Simulation summary

With r2SCAN+rVV10, we obtain for La2CeBr6 (C2/m) an in-plane mh* of 6.0 mₑ, a hole DOS effective mass of 8.0 mₑ, an effective density of states for holes at room temperature of 5.7e+20 cm^-3 and an E(VB) − E(VB−1) in the spin channel of the valence-band maximum of 0.03 eV.